First-principles data

Formula & Space group & Case & Method & Remark & Highest phonon wavenumber at q = 0 (without LO–TO splitting) [cm^-1] & expt. \\
\hline
BaS3 & Aea2 & - & r2SCAN meta-GGA & without LO-TO splitting & 479 & - \\
cubic FePd₇ & Fm3̄m & - & HSE06 hybrid DFT & without LO-TO splitting & 239 & - \\
Heusler Rh₂CuSn & Fm3̄m & - & r2SCAN meta-GGA & without LO-TO splitting & 210 & - \\
Hf2PtNiGe2 & P-4m2 & - & r2SCAN meta-GGA & without LO-TO splitting & 240 & - \\
orthorhombic calcium disulphide & Immm & - & SevenNet-l3i5 (machine-learned potential) & without LO-TO splitting & 468 & - \\
M'-yttrium orthotantalate & - & (100)-plane biaxial strain: -2% & DFT (PBEsol) & without LO-TO splitting & 805 & unstrained YTaO4 (M' (modified monoclinic), P2/c): highest zone-centre phonon = 818 cm⁻¹ (powder, Raman-active modes only, Raman spectroscopy) \\
TiW2Ir & P42/mmc & - & PET-OMat-S (machine-learned potential) & without LO-TO splitting & 370 & - \\
orthorhombic Ba₂Cd₆BiSb & Amm2 & with the lattice vectors of Ba₂In₆BiSb & DFT (PBEsol) & without LO-TO splitting & 126 & - \\
hexagonal La₃CuSnSe₇ & P6₃ & uniaxial strain ∥ [112̄0]: -1.5% & r2SCAN meta-GGA & without LO-TO splitting & 257 & - \\
tetragonal NbTi₂Ru₃ & P4/mmm & with the lattice vectors of ZrTi₂Ru₃ & HSE06 hybrid DFT & without LO-TO splitting & 332 & - \\
triclinic Mg₂AsP₇ & P1 & (001)-plane biaxial strain: -2% & PET-MAD-S 1.6 (machine-learned potential) & without LO-TO splitting & 462 & - \\
hcp elemental cadmium & - & pressurized to 3 GPa & HSE06 hybrid DFT & without LO-TO splitting & 98 & - \\
tetragonal Hf₃Zn₂In & P4/mmm & - & PET-OMat-S (machine-learned potential) & without LO-TO splitting & 177 & - \\
MgCaO2 & R3m & at 4 GPa & r2SCAN meta-GGA & without LO-TO splitting & 585 & - \\
YNi2Al & P63/mmc & - & DFT (PBEsol) & without LO-TO splitting & 357 & - \\
Zr2RuHg & P4/mmm & - & optB86b-vdW & without LO-TO splitting & 218 & - \\
orthorhombic In₂Al₂As₃Bi & Amm2 & - & r2SCAN meta-GGA & without LO-TO splitting & 339 & - \\
TaRu2 & Cmmm & - & DFT (PBEsol) & without LO-TO splitting & 227 & - \\
TiSi5C6 & P3m1 & - & HISS & without LO-TO splitting & 969 & - \\
tetragonal TaRh₂Al & P4/mmm & with the lattice vectors of WRh₂Al & r2SCAN meta-GGA & without LO-TO splitting & 359 & - \\
monoclinic NiCu₂Sn₄ & C2/m & uniaxial strain ∥ [001]: +2% & DFT (PBEsol) & without LO-TO splitting & 226 & - \\
trigonal CoNiCuAl₂ & P3m1 & - & r2SCAN meta-GGA & without LO-TO splitting & 405 & - \\
monoclinic Nb₂ZnCl₆ & C2/m & - & rVV10 & without LO-TO splitting & 335 & - \\
cubic Zr₂CrAu & Fm3̄m & with the lattice vectors of Zr₂MoAu & HSE06 hybrid DFT & doubtful; without LO-TO splitting & 162 & - \\
Mo5W & C2/m & - & DFT (PBEsol) & without LO-TO splitting & 269 & - \\
monoclinic RbK₂TlCl₄ & P2/m & - & SevenNet-l3i5 (machine-learned potential) & without LO-TO splitting & 143 & - \\
NbAgCu4 & F-43m & - & HSEsol & without LO-TO splitting & 358 & - \\
trigonal BaTlO₆I & P312 & - & r2SCAN meta-GGA & without LO-TO splitting & 687 & - \\
tetragonal RbInS₂ & I4̄m2 & - & PET-OMAD-S (machine-learned potential) & without LO-TO splitting & 292 & - \\
monoclinic MgZn₃S₄ & Pm & - & DFT (PBEsol) & without LO-TO splitting & 367 & - \\
PbCdSTe & R3m & - & DFT (PBEsol) & without LO-TO splitting & 227 & - \\
rhombohedral Ti₂NSb & R3m & - & DFT (PBEsol) & without LO-TO splitting & 563 & - \\